{"formula": "interstitial O near the interface of amorphous SiO2 on amorphous InGaZnO4", "case": "4.7 Å into the amorphous InGaZnO4 from interface 1, bonded to 1 In + 1 O + 1 Zn at charge +2, bonded to 1 Ga + 1 In + 1 Zn at charge -2", "xc": "DFT (r2SCAN)", "remark": "one site in one model; the glass itself may hold the carrier; not converged with the cell's size; the same calculation in HSE06 missed its lab check", "(0/-2) charge transition level above the VBM of amorphous InGaZnO₄ [eV]": 0.92}
{"formula": "N substituting for O near the a-Al₂O₃/a-InGaZnO₄ interface", "case": "0.2 Å deep in a-InGaZnO₄, measured from interface 1", "xc": "HISS", "remark": "one site in one model; the glass itself may hold the carrier; includes a wider rearrangement of the stack; its depth differs with its charge; the same calculation in HSE06 missed its lab check", "(+5/0) charge transition level above the VBM of amorphous InGaZnO₄ [eV]": 2.75, "(+4/-1) charge transition level above the VBM of amorphous InGaZnO₄ [eV]": 2.90}